DFT results

We ran BEEF-vdW on Ti3InB4 (space group P-6m2, No. 187) (species: Al, start: crystal) and found that its energy liberated by reaction with solid Al is 0.51 eV per Al atom and its mass of Al taken up in step 1 relative to initial sample mass is 17.9 %. When Ta3B2C (space group Cmmm, No. 65) is calculated with r2SCAN meta-GGA (remark: the crystal is unstable), the energy liberated by reaction with solid Al is 0.28 eV per Al atom. We ran r2SCAN+rVV10 on Y5C2Te3 (space group P-6m2, No. 187) (species: Al, start: crystal) (remark: the crystal is unstable) and found that its energy liberated by reaction with solid Al is 0.82 eV per Al atom.